When Au2Tl2I3Br5 [#1] is calculated with r2SCAN (remark: doubtful: it includes the strain energy of another functional's geometry), the formation energy referenced to the C2/m phases of AuTlBr4 and AuTlI4 is -0.631 meV per atom.
When AuTlI3Br [#9] is calculated with r2SCAN (remark: doubtful: it includes the strain energy of another functional's geometry), the formation energy referenced to the C2/m phases of AuTlBr4 and AuTlI4 is -0.222 meV per atom.